Calculated properties

With HSE06 ΔSCF on r2SCAN+rVV10 geometries, we obtain for a surface Ga atom (bonded to 3 O, and to F of the adsorbate; 1.8 Å below the adsorbate-free surface's top heavy atom) beside reacted XeF2 (split into Xe (on Zn) and 2 × F (on Ga)) on clean amorphous InGaZnO4 surface (surface coverage 0.86 nm⁻²) (remark: its lab check passed, but had no case like this; one small patch, and a learned potential made the glass; other products may be lower) a Ga 2p3/2 core-level shift with respect to the substrate line of 0.53 eV.